Computed values

Diffusion of interstitial carbon in TaN (P-62m, #189) (at rest C takes a site of N and pushes that atom out, at the highest saddle for diffusion in three dimensions, C next to 1 N) was studied in DFT-r2SCAN, where its shortest C-N distance equals 1.43 Å, its distance of C from the nearest ideal N site equals 1.23 Å and its length of C's hop equals 1.34 Å.